First-principles data

Q: What does WC give for TaAlSi (space group P3_212, no. 153)?
A: The calculated E_gap is 0.00 eV.

Task: estimate the MACE-MPA-0 (machine-learned potential) result for Zr4WZn3 (space group P4/mmm, no. 123).
Answer: modulus of rigidity (Hill average) 55.28 GPa, Hill-averaged Young's modulus 143.0 GPa, c11 188.1 GPa, c12 104.1 GPa, c13 83.00 GPa and c33 141.9 GPa

Q: What does hybrid DFT (HSE06) give for Pb2CdSeTe2 (space group C2/m, no. 12)?
A: The closest atom–atom distance is 2.854 Å.

Q: What does DFT (PBEsol) give for Ga3AlBAs5 (space group Imm2, no. 44)?
A: The volume per atom is 20.7 Å³ per atom.

Task: estimate the rSCAN result for ordered NaSn0.5Ge0.5F2Br (space group Pm, no. 6) (remark: doubtful: it includes the strain energy of another functional's geometry).
Answer: formation energy per atom -2.13 eV atom⁻¹

Task: estimate the DFT (r2SCAN) result for the (110) surface of TiRuFeAl (space group F-43m) (8.4 Å film) (remark: doubtful).
Answer: surface energy σ 2.26 J/m^2

Task: estimate the DFT (PBEsol) result for a substitutional I impurity at the Se site in Cu2CdSnS2Se2 (space group Fmm2, no. 42) (1 of 8 replaced).
Answer: calculated gap between the highest occupied and lowest unoccupied levels 0.000 eV

Q: What does DFT (r2SCAN) give for a neutral Nb vacancy in Hf2ZrNbN4 (space group Pmm2) (32-atom cell)?
A: The density of states N(E) averaged over approximately E_F ± 0.4 eV is 0.286 states/eV per atom.